beta-ZrF4 (100), ligand transfer F* + Al(CH3)3 → CH3* + AlF(CH3)2, which hands CH3 to a top Zr atom (originally bonded to 6 F; already with 2 CH3 in place of as many F), 1.54 nm² cell by r²SCAN+rVV10 (remark: the ligand ends on another atom) → C-Zr distance in the product between the atoms that were meant to bond 3.89 Å